antipolar orthorhombic (Pbca) HfO2 with Sr on 6.25% of the cation sites and compensating vacancies on 3.12% of the O sites, clamped to the polar phase's (001) plane at 0% biaxial strain, in its own lowest orientation, one quasi-random Hf30Sr2O62 cell | r²SCAN+rVV10 | mean Bader charge on Sr atoms 1.60 e | mean Bader charge on Hf atoms 2.72 e | mean Bader charge on O atoms -1.37 e